Simulation summary

CCSD(T)//ωB97X-D3(BJ) predicts that the vapor-phase elimination of atomic O from TeOBr2 to give TeBr2 (remark: not checked against measurements) has an energy required to break the bond at T = 0 K of 3.62 eV. r2SCAN-D4//ωB97X-D3(BJ) predicts that the gas-phase dissociation ReF2 → ReF + F (remark: not checked against measurements; a ground state's spin is unsure) has an energy required to break the bond at T = 0 K of 5.68 eV. ωB97M-V//ωB97X-D3(BJ) predicts that the gas-phase dissociation GeH3(OiPr) → GeH2(OiPr) + H (remark: not checked against measurements) has an energy required to break the bond at T = 0 K of 3.45 eV. PBE0-D3(BJ)//ωB97X-D3(BJ) predicts that the vapor-phase elimination of atomic Cl from SiCl2(CO) to give SiCl(CO) (remark: not checked against measurements) has an energy required to break the bond at T = 0 K of 3.57 eV. PBE0-D3(BJ)//ωB97X-D3(BJ) gives the vapor-phase elimination of atomic H from TaO2H to give TaO2 (remark: not checked against measurements) an energy required to break the bond at T = 0 K of 2.90 eV. PBE0-D3(BJ)//ωB97X-D3(BJ) predicts that the gas-phase dissociation RuCl → Ru + Cl (remark: not checked against measurements; includes a large, rough spin-orbit shift; an atom's spin-orbit lowering may be too small) has an energy required to break the bond at T = 0 K of 3.69 eV. PBE0-D3(BJ)//ωB97X-D3(BJ) predicts that the removal of O2CH from gaseous ZnCl(O2CH) to leave ZnCl (remark: not checked against measurements) has an energy required to break the bond at T = 0 K of 4.20 eV. ωB97M-V//ωB97X-D3(BJ) gives the gas-phase dissociation ZnFBr → ZnF + Br (remark: not checked against measurements) an energy required to break the bond at T = 0 K of 3.79 eV. PBE0-D3(BJ)//ωB97X-D3(BJ) gives the gas-phase dissociation PtOBr2 → PtOBr + Br (remark: not checked against measurements; includes a large, rough spin-orbit shift; a ground state's spin is unsure) an energy required to break the bond at T = 0 K of 1.87 eV. CCSD(T)//ωB97X-D3(BJ) gives the gas-phase dissociation CF3COOH → CF3 + HOCO (parent molecule: trifluoroacetic acid) (remark: not checked against measurements) an energy required to break the bond at T = 0 K of 3.89 eV. B2GP-PLYP-D3(BJ)//ωB97X-D3(BJ) gives the gas-phase dissociation Fe(chd)(CO)2 → Fe(CO)2 + chd (chd: 1,3-cyclohexadiene) (remark: not checked against measurements; a ground state's spin is unsure; spin-contaminated) an energy required to break the bond at T = 0 K of 2.50 eV. r2SCAN-D4//ωB97X-D3(BJ) gives the gas-phase dissociation GaF3(thf) → GaF3 + THF (thf: tetrahydrofuran) (remark: not checked against measurements) an energy required to break the bond at T = 0 K of 1.46 eV. r2SCAN-D4//ωB97X-D3(BJ) predicts that the dissociation of gaseous ZnS into Zn and S atoms (remark: not checked against measurements) has an energy required to break the bond at T = 0 K of 1.54 eV. r2SCAN-D4//ωB97X-D3(BJ) gives the vapor-phase elimination of atomic N from ClCN to give CCl (parent molecule: cyanogen chloride) (remark: not checked against measurements) an energy required to break the bond at T = 0 K of 7.72 eV. B2GP-PLYP-D3(BJ)//ωB97X-D3(BJ) predicts that the removal of NH3 from gaseous W(CO)3(NH3) to leave W(CO)3 (remark: not checked against measurements) has an energy required to break the bond at T = 0 K of 1.68 eV. r2SCAN-D4//ωB97X-D3(BJ) gives the gas-phase dissociation Ru(MeCp)H → Ru(MeCp) + H (remark: not checked against measurements) an energy required to break the bond at T = 0 K of 3.28 eV. PBE0-D3(BJ)//ωB97X-D3(BJ) gives the gas-phase dissociation NbCl5(AsH3) → NbCl4(AsH3) + Cl (remark: not checked against measurements) an energy required to break the bond at T = 0 K of 2.92 eV. ωB97M-V//ωB97X-D3(BJ) predicts that the vapor-phase elimination of atomic H from TiH2Cl to give TiHCl (remark: not checked against measurements) has an energy required to break the bond at T = 0 K of 2.49 eV. PBE0-D3(BJ)//ωB97X-D3(BJ) gives the removal of OH from gaseous MoO2(OH)2 to leave MoO2(OH) (remark: not checked against measurements) an energy required to break the bond at T = 0 K of 4.54 eV. B2GP-PLYP-D3(BJ)//ωB97X-D3(BJ) gives the dissociation of gaseous TeI into Te and I atoms (remark: not checked against measurements) an energy required to break the bond at T = 0 K of 1.78 eV. CCSD(T)//ωB97X-D3(BJ) predicts that the vapor-phase elimination of atomic Cl from AsF2Cl to give AsF2 (remark: not checked against measurements) has an energy required to break the bond at T = 0 K of 3.46 eV. CCSD(T)//ωB97X-D3(BJ) predicts that the gas-phase dissociation TeO2F2 → TeOF2 + O (remark: not checked against measurements) has an energy required to break the bond at T = 0 K of 2.01 eV. PBE0-D3(BJ)//ωB97X-D3(BJ) gives the gas-phase dissociation NMe2Pr → (CH3)2NCHCH2CH3 + H (parent molecule: N,N-dimethylpropylamine) (remark: not checked against measurements) an energy required to break the bond at T = 0 K of 3.70 eV. ωB97M-V//ωB97X-D3(BJ) gives the vapor-phase elimination of atomic Br from SiHFBr to give SiHF (remark: not checked against measurements) an energy required to break the bond at T = 0 K of 2.48 eV. CCSD(T)//ωB97X-D3(BJ) predicts that the gas-phase dissociation SnH2Me2 → SnHMe2 + H (remark: not checked against measurements) has an energy required to break the bond at T = 0 K of 3.26 eV. r2SCAN-D4//ωB97X-D3(BJ) gives the gas-phase dissociation InBr3(NHMe2) → InBr3 + HNMe2 (remark: not checked against measurements) an energy required to break the bond at T = 0 K of 1.41 eV. B2GP-PLYP-D3(BJ)//ωB97X-D3(BJ) predicts that the gas-phase dissociation SiMe2(NMe2)2 → SiMe2(NMe2) + NMe2 (remark: not checked against measurements) has an energy required to break the bond at T = 0 K of 4.08 eV. ωB97M-V//ωB97X-D3(BJ) gives the gas-phase dissociation InMe(SiH3) → In(SiH3) + CH3 (remark: not checked against measurements) an energy required to break the bond at T = 0 K of 1.28 eV. CCSD(T)//ωB97X-D3(BJ) predicts that the gas-phase dissociation PH(tBu) → PH + tBu (remark: not checked against measurements) has an energy required to break the bond at T = 0 K of 2.60 eV. PBE0-D3(BJ)//ωB97X-D3(BJ) predicts that the removal of SH from gaseous HfH3(SH) to leave HfH3 (remark: not checked against measurements) has an energy required to break the bond at T = 0 K of 4.28 eV. CCSD(T)//ωB97X-D3(BJ) gives the gas-phase dissociation SnClBr3 → SnClBr2 + Br (remark: not checked against measurements) an energy required to break the bond at T = 0 K of 2.99 eV. r2SCAN-D4//ωB97X-D3(BJ) gives the gas-phase dissociation Mo(NtBu)2Br2 → Mo(NtBu)Br2 + NtBu (remark: not checked against measurements; the double hybrid and the other functionals disagree) an energy required to break the bond at T = 0 K of 4.47 eV.